According to r2SCAN+U, Mg2FeTa2O8 (C2/c, monoclinic) has a Curie–Weiss θ of -0.30 K.
According to r²SCAN, Li4Pt3O8 (R-3m, rhombohedral) has an electron effective mass in the ab plane of 1.2 m₀ and an electron effective mass along the c axis of 1.4 m₀.